Computed values

In5N2P2Sb (space group R3m, No. 160), at 1 gigapascals | r2SCAN meta-GGA | volume 23 Å³ per atom